Crystal & Space group & Case & Theory & Remark & Density of states within about 0.4 eV of the Fermi level [states/eV per atom] \\
\hline
Sc$_3$NTe$_3$ & P$\bar{6}$2m, #189 & Si dopant on a N site (SiN), 1 out of 4 & PBEsol & doubtful & 0.364 \\